{"formula": "gas-phase protolysis transition state [IrCl₃···(CH₃)₂NNH₂]‡ leading to Ir(CH₃N(CH₃)NH)Cl₂ + HCl", "case": "via the spin-triplet route", "xc": "ωB97X-D3(BJ)", "length of the breaking Ir–Cl bond [Å]": 2.76, "Mayer bond order of the scissile iridium–chlorine bond": 0.29, "length of the breaking H–N bond [Å]": 1.45, "Mayer bond order of the scissile hydrogen–nitrogen bond": 0.23, "Ir···N separation in the nascent bond [Å]": 2.05, "MBO(Ir···N) for the bond being formed": 1.21}